Computed values

Within HSE06+rVV10 on r²SCAN+rVV10 geometries, single Al atom on freestanding 1T-ZrS₂ monolayer with two S vacancies at nearest sites on opposite faces (remark: not checked against measurements; the empty opening is metastable) is found to have a trans-sheet penetration energy barrier measured from the as-landed position of 0.56 eV. The [1-10] step on the (110) surface of RuAl (Pm-3m, No. 221) (1 ML step without reconstruction, from vicinal (2 2 -1) (w_terrace = 6.0 Å), 2nd most stable step-edge termination at mid-range μ in PBEsol, CN_min = 7 (Ru), ΔN_Al = −0.5 per period referenced to bulk and terraces) was studied in DFT (PBEsol) (remark: the same calculation in r2SCAN+rVV10 missed its lab check), where its formation energy per step period at the center of the chemical potential range bounded by the pure elements equals 1673 meV, its ledge energy per unit length at the centre of the chemical potential window set by the pure elements equals 397.2 meV/Å, its E_step per period (Ru-rich, μ_Ru = μ of pure Ru) equals 1365 meV and its E_step per period (Al-rich, μ_Al = μ of pure Al) equals 1980 meV. gaseous AuF3⁺ (doublet, cation of: gold trifluoride) was studied in ωB97X-D3(BJ), where its shortest Au–F bond length (central atom to ligand) equals 1.825 Å, its center-to-ligand d_max(Au–F) equals 1.856 Å, its smallest F–Au–F bond angle equals 92 deg and its largest ∠F–Au–F equals 177 deg. Within r2SCAN meta-GGA, the Σ5 (210)[001] symmetric tilt grain boundary in bcc Nb is found to have a r_max of interstitial sites (site centre to nearest nucleus) of 2.18 Å.